DFT results

| compound | case | theory | remark | result |
|---|---|---|---|---|
| amorphous silicon oxyfluoride (SiOF) whose F atomic fraction is 7% (represented by Si36F8O68) | reaction Si-F + H2S → Si-SH + HF of one molecule with one Si-F bond, for a single 1.58 Å bond judged typical, the attacked silicon binding fluorine at 1.58 Å and three oxygen atoms at 1.61, 1.61 and 1.61 Å, the leaving fluorine binding 1 Si | PBE0-D3(BJ) on r2SCAN+rVV10 geometries | barely checked against measurements; the glass is a bond-switching model; probably about 0.2 eV too low, to judge by coupled cluster on molecules | TS energy (relative to the isolated molecule and bare glass) 1.81 eV; activation energy Ea from the lowest-energy pre-reaction state at the bond 1.04 eV |
| C(100)-(2×1):H diamond, singly H-terminated dimer atoms | etch step (*C)2(*CH)CH + H(g) → (*C)2CH2 + *CH• (H• breaking the C-C dimer bond), lateral cell area of 1.01 nm² | ωB97M-V//r2SCAN+rVV10 | r2SCAN+rVV10 missed its lab check on barriers; semilocal DFT tends to lower or remove radicals' barriers | TS energy relative to separated reactants 1.74 eV; reverse barrier 2.34 eV |
| vitreous Al3O3N | reaction Al-N + H2 → Al-H + H-N of one molecule with one Al-N bond, one low-product-energy Al–N bond of 1.93 Å, attacked Al with 2 O and 2 N neighbours, leaving N with 4 Al neighbours, bond angles of 100°, 107° and 107° to it at the leaving N | r2SCAN on r2SCAN+rVV10 geometries | barely checked against measurements; a learned potential made the glass; other bonds change too; probably about 0.2 eV too low, to judge by coupled cluster on molecules; the search is unsure in glasses with a metal | TS energy (relative to the isolated molecule and bare glass) 2.51 eV; activation energy Ea from the lowest-energy pre-reaction state at the bond 1.10 eV |
| SiOₓ (amorphous, x = 1.5, cell formula Si44O66) | reaction Si-Si + H2 → Si-H + H-Si of one molecule with one Si-Si bond, representative site, Si–Si bond 2.34 Å, attacked Si bound to 2 O and 2 Si, leaving Si bound to 4 Si at 96°, 97° and 104° to the bond | r2SCAN+rVV10 | barely checked against measurements; the glass is a bond-switching model; other bonds change too; probably about 0.2 eV too low, to judge by coupled cluster on molecules | TS energy (relative to the isolated molecule and bare glass) 2.29 eV; activation energy Ea from the lowest-energy pre-reaction state at the bond 1.95 eV |
| Si40O40N18C10H14 model of amorphous SiOCN with 11 at.% hydrogen | reaction Si-O + CH3OH → Si-OCH3 + H-O of one molecule with one Si-O bond, at one 1.68 Å bond picked for a low product, with the attacked Si bonded to 2 O, 1 N and 1 C, and the leaving O to 2 Si at an angle of 153° to the bond | r2SCAN on r2SCAN+rVV10 geometries | barely checked against measurements; the glass is a bond-switching model; probably about 0.2 eV too low, to judge by coupled cluster on molecules | TS energy (relative to the isolated molecule and bare glass) 1.06 eV; activation energy Ea from the lowest-energy pre-reaction state at the bond 1.46 eV |
| SiOₓ (amorphous, x = 1.75, cell formula Si40O70) | reaction Si-O + HBr → Si-Br + H-O of one molecule with one Si-O bond, 3-bond average, typical sites | rev-vdW-DF2 on r2SCAN+rVV10 geometries | barely checked against measurements; the glass is a bond-switching model; probably about 0.2 eV too low, to judge by coupled cluster on molecules; at some sites the attacked bond doesn't fully break; at some sites a higher saddle may lie on the way | TS energy (relative to the isolated molecule and bare glass) 1.54 eV; activation energy Ea from the lowest-energy pre-reaction state at the bond 1.29 eV |
| Si28B24N54C8H10 model of amorphous SiBCN with 8 at.% hydrogen | reaction Si-C + CH3OH → Si-OCH3 + H-C of one molecule with one Si-C bond, 3-bond average, typical sites | PBE0-D3(BJ) on r2SCAN+rVV10 geometries | barely checked against measurements; the glass is a bond-switching model; this glass's gap and easiest reactions may be those of defects; probably about 0.2 eV too low, to judge by coupled cluster on molecules; many such bonds gave no path; at some sites the attacked bond doesn't fully break | TS energy (relative to the isolated molecule and bare glass) 3.66 eV |
| vitreous In2O3 | reaction In-O + NH3 → In-NH2 + H-O of one molecule with one In-O bond, site picked for a low product: 2.15 Å bond, attacked In coordinated by 6 O, leaving O coordinated by 4 In at 95°, 103°, 124° to the bond | r2SCAN on r2SCAN+rVV10 geometries | barely checked against measurements; a learned potential made the glass; other bonds change too; probably about 0.2 eV too low, to judge by coupled cluster on molecules; the search is unsure in glasses with a metal; leaves out any barrier to the bond's final parting | TS energy (relative to the isolated molecule and bare glass) 2.02 eV; activation energy Ea from the lowest-energy pre-reaction state at the bond 0.86 eV |
| vitreous TiSi2O6 | reaction Si-O + H2O → Si-OH + H-O of one molecule with one Si-O bond, one site chosen for a low-lying TS, bond length 1.66 Å, attacked Si neighbors: 4 O, leaving O neighbors: 1 Si + 1 Ti, Si–O–Ti angle: 142° | PBE0-D3(BJ) on r2SCAN+rVV10 geometries | barely checked against measurements; a learned potential made the glass; other bonds change too; probably about 0.2 eV too low, to judge by coupled cluster on molecules; the search is unsure in glasses with a metal; counted from a lower form of the glass | TS energy (relative to the isolated molecule and bare glass) 0.07 eV |
| vitreous GeSe | reaction Ge-Ge + HF → Ge-F + H-Ge of one molecule with one Ge-Ge bond, breaking one 2.59 Å bond picked to give a low-energy transition state, where the target Ge bonds to 2 Se and 1 Ge and the outgoing Ge to 3 Se and 1 Ge, making angles of 107°, 116° and 122° with the bond being broken | r2SCAN+rVV10 | barely checked against measurements; a learned potential made the glass; probably about 0.2 eV too low, to judge by coupled cluster on molecules | TS energy (relative to the isolated molecule and bare glass) 0.55 eV; activation energy Ea from the lowest-energy pre-reaction state at the bond 0.69 eV |
| amorphous GeSe2 | reaction Ge-Se + H2S → Ge-SH + H-Se of one molecule with one Ge-Se bond, lowest found in a search over such bonds | PBE0-D3(BJ) on r2SCAN+rVV10 geometries | barely checked against measurements; a learned potential made the glass; probably about 0.2 eV too low, to judge by coupled cluster on molecules; the attacked bond doesn't fully break | TS energy (relative to the isolated molecule and bare glass) 0.34 eV |
| amorphous organosilica (SiCOH) with a quarter of its siloxane linkages replaced by Si-CH2-Si (represented by Si32C16O48H32) | reaction Si-O + CH3OH → Si-OCH3 + H-O of one molecule with one Si-O bond, cleavage of one 1.64 Å bond chosen for a low-lying product, between an attacked Si bonded to 3 O and 1 C and a leaving O bridging 2 Si at an angle of 135° | r2SCAN+rVV10 | barely checked against measurements; the glass is a bond-switching model; probably about 0.2 eV too low, to judge by coupled cluster on molecules | TS energy (relative to the isolated molecule and bare glass) 1.14 eV; activation energy Ea from the lowest-energy pre-reaction state at the bond 1.62 eV |
| vitreous Si4O5N2 | reaction Si-O + HCl → Si-Cl + H-O of one molecule with one Si-O bond, lowest identified by screening such bonds | PBE0-D3(BJ) on r2SCAN+rVV10 geometries | barely checked against measurements; a learned potential made the glass; probably about 0.2 eV too low, to judge by coupled cluster on molecules | TS energy (relative to the isolated molecule and bare glass) 0.08 eV |
| amorphous InGaZnO4 | reaction In-O + NH3 → In-NH2 + H-O of one molecule with one In-O bond, mean over 3 typical bonds | r2SCAN+rVV10 | barely checked against measurements; a learned potential made the glass; probably about 0.2 eV too low, to judge by coupled cluster on molecules; the search is unsure in glasses with a metal; at some sites the attacked bond doesn't fully break | TS energy (relative to the isolated molecule and bare glass) 2.08 eV |
| otherwise hydrogen-terminated Si(110) surface | reaction C2H2(g) → C2H2* (addition to dangling bonds; one C atom bonds to each site) at two top atoms that face each other across a trough (bare Si and bare Si), 1.25 nm² slab cell | rev-vdW-DF2//r2SCAN+rVV10 | r2SCAN+rVV10 missed its lab check on barriers | transition state energy with respect to the isolated reactants -0.11 eV; reverse barrier 2.86 eV |
| amorphous As2Se3 | reaction As-Se + HF → As-F + H-Se of one molecule with one As-Se bond, at one 2.41 Å bond picked as typical, with the attacked As bonded to 3 Se, and the leaving Se to 2 As at an angle of 94° to the bond | rev-vdW-DF2 on r2SCAN+rVV10 geometries | barely checked against measurements; a learned potential made the glass; probably about 0.2 eV too low, to judge by coupled cluster on molecules; the highest of 2 saddles | TS energy (relative to the isolated molecule and bare glass) 0.86 eV; activation energy Ea from the lowest-energy pre-reaction state at the bond 1.26 eV |